First-principles data

When aqueous [Ta(C4H4O6)(OH)3(H2O)] (distorted octahedral, singlet, ligand bound by 1 alcohol O and 1 carboxyl O, protonated at alcohol O and carboxyl O; ligand, in any protonation state: L-tartrate) is calculated with B3LYP-D4/C-PCM with no outer waters, the bond length from Ta to the ligand's alcohol O is 1.961 Å, the Ta–O(carboxyl) distance is 2.131 Å, the shortest Ta–OH bond length is 1.916 Å, the longest Ta–O(hydroxo) distance is 1.926 Å and the Ta–Ow bond distance is 2.278 Å.
We ran B3LYP-D4/C-PCM with no outer waters on aqueous [Ta(C6H6O7)(OH)3(H2O)] (distorted octahedral, singlet, ligand bound by 1 alcohol O and 1 carboxyl O, protonated at carboxyl O ×2; ligand, in any protonation state: citrate) and found that its bond length from Ta to the ligand's alcohol O is 1.996 Å, its Ta–O(carboxyl) distance is 2.110 Å, its shortest Ta–OH bond length is 1.915 Å, its longest Ta–O(hydroxo) distance is 1.920 Å and its Ta–Ow bond distance is 2.255 Å.